First-principles data

potassium hexachlororuthenate(IV) [P-3m1, trigonal] was studied in PBEsol+SOC, where its net moment equals 0.2 μB/atom.
Cs2RbFeF6 [I4/m, tetragonal] (FM) was studied in LDA+U, where its net moment equals 0.5 μB/atom.